DFT results

## amorphous InGaZnO4, O atom (bonded to 2 In and 2 Zn; 3.32 Å from the defect) at an O vacancy holding one H (charge -1; as H on metal; the missing O was bonded to 2 In and 1 Ga; nearest metals Ga at 2.1 Å, Ga at 2.3 Å, In at 2.6 Å, In at 2.8 Å and In at 3.5 Å)
HSE06 on r²SCAN geometries results
remark: such values missed their lab check; a learned potential made the glass; it may ionize in a larger cell; metals trap two of the electrons, and in HSE06 such forms are almost never as stable as charge +1
¹⁷O quadrupole coupling C_Q (eQV_zz/h): -1.52 MHz